Within transition-state theory on r2SCAN+rVV10, the reaction [C4H9S]* + Hf(NMe2)4 → NMe2* + [C4H9S]Hf(NMe2)3 (Hf(NMe2)4 = tetrakis(dimethylamido)hafnium) at a full inhibitor layer of butanethiol (bound by BuSH + OH* → C4H9S* + H2O; 3.3 per nm²), less one molecule per cell, on amorphous HfO$_2$ with 6.7 OH/nm² (cell footprint 1.19 nm², gas pressure set to 10 Pa) (remark: not checked against measurements; from a constrained structure, not a true saddle; in the adsorbed product the ligand only bridges to the surface; one patch of a glass that a learned potential made; other bonds change too; the products lie above the transition state; the top may be a constrained point on the way into the layer; with estimated vibrations) is found to have a lg(r$_{net}$ / s⁻¹) per site, competing pathways excluded, T = 150 °C of -1.4, a lg(r$_{net}$ / s⁻¹) per site, competing pathways excluded, T = 250 °C of -1.0 and a lg(r$_{net}$ / s⁻¹) per site, competing pathways excluded, T = 350 °C of -1.2.
Mo_ad on bcc-Mo(321) (bulk-terminated surface) was studied in RPBE (remark: not checked against measurements), where its E$_{form}$ vs. bulk equals 0.55 eV.
Within LAK on r2SCAN geometries, an O atom (bonded to 2 Ga and 1 Zn; 3.16 Å from the defect) at interstitial H (charge +1; as a hydroxyl; nearest metals Zn at 2.4 Å, In at 2.5 Å, In at 2.8 Å, Ga at 2.9 Å and Zn at 2.9 Å) in amorphous InGaZnO_x (In/Ga/Zn molar ratio 1/3/2) (remark: such values missed their lab check; a learned potential made the glass) is found to have a ¹⁷O NMR quadrupolar coupling parameter C_Q of 4.30 MHz.
Interstitial H (charge 0; as H on metal; nearest metals Zn at 1.8 Å, Zn at 1.8 Å, Zn at 2.4 Å, Zn at 3.0 Å and Zn at 3.1 Å) in indium zinc oxide (amorphous, 1 In per 3 Zn) was studied in r2SCAN meta-GGA (remark: not checked against measurements; a learned potential made the glass; the structure isn't a minimum in HSE06; this form is never the stable one in HSE06), where its RMS field spread σ$_B$ of the whole In, Ga and H EPR hyperfine pattern about its center of gravity equals 13.5 mT, its rms width of the whole ESR spectrum from In, Ga and H hyperfine coupling with the dominant nucleus omitted equals 5.7 mT and its fractional spin participation ratio in a supercell of approximately 150 atoms equals 0.058.